r2SCAN+U run on YNiO₃ (R3̄, no. 148) finished: shear modulus = 58 GPa, Young's modulus = 157 GPa
r2SCAN meta-GGA run on HfZr₂Si₂ (P4/mbm, no. 127) finished: shear modulus = 100 GPa, Young's modulus = 243 GPa
r2SCAN meta-GGA run on KSc₃Hf₂N₆ (P3̄m1, no. 164) finished: shear modulus = 113 GPa, Young's modulus = 277 GPa
r2SCAN+rVV10 run on PbSe₂O₅ (P2₁/c, no. 14) finished: shear modulus = 18 GPa, Young's modulus = 46 GPa
r2SCAN+U run on Fe₂W₂MoO₁₂ (P2₁/c, no. 14) finished: shear modulus = 28 GPa, Young's modulus = 56 GPa
r2SCAN meta-GGA run on Sc2FeCo3 (R-3m) finished: shear modulus = 42 GPa, Young's modulus = 115 GPa
r2SCAN meta-GGA run on orthorhombic perovskite LuCoO₃ finished: shear modulus = 114 GPa, Young's modulus = 294 GPa
r2SCAN meta-GGA run on AlTaN2 (P63/mmc) finished: shear modulus = 245 GPa, Young's modulus = 586 GPa